Calculated properties

## Co1 Ni3 Si8 in Cmmm, orthorhombic, uniaxially strained by +1.5% along [010]
GGA-PBEsol results
longest distance from Co to its first shell of neighbours: 2.302 Å
mean transverse strain: -0.516 %

## O5 Sn1 W1 in I4mm, tetragonal
PET-OMAD-S (machine-learned potential) results
lowest optical phonon at the zone centre (negative if imaginary): -151.8 cm⁻¹